{"formula": "MgCd3O4", "sg": "P-43m, #215", "xc": "r2SCAN0", "remark": "doubtful: it includes the strain energy of another functional's geometry", "excess enthalpy over a mechanical mixture of F-43m CdO and F-43m MgO [meV atom⁻¹]": 3.634}
{"formula": "MgCdO2", "sg": "P-4m2, #115", "xc": "PBE0", "remark": "doubtful: it includes the strain energy of another functional's geometry", "excess enthalpy over a mechanical mixture of F-43m CdO and F-43m MgO [meV atom⁻¹]": 6.706}